Computed values

Formula; System; Theory; Remark; log10 of the net turnover frequency in s⁻¹ at 250 °C, neglecting competing reactions; log10 of the net turnover frequency in s⁻¹ at 400 °C, neglecting competing reactions; log10 of the net turnover frequency in s⁻¹ at 550 °C, neglecting competing reactions
dried non-crystalline SiO2 featuring exposed, strained Si sites and free OH groups at an areal density of 1.4 nm⁻²; "reaction MoO2Cl2 → MoO2Cl2* (in which the surface's O-Si bond parts) at a full inhibitor layer of butanethiol (bound by BuSH → C4H9S* + H*; 0.7 per nm²), 1.45 nm² supercell, gas pressure 10 Pa"; transition-state theory on optB88-vdW//r2SCAN+rVV10; "not checked against measurements; an unconfirmed saddle; one patch of a glass that a learned potential made; the product can fall back, so it assumes a further step that takes 1 s; the slab has a lower form; with estimated vibrations"; -0.6; -3.6; -5.5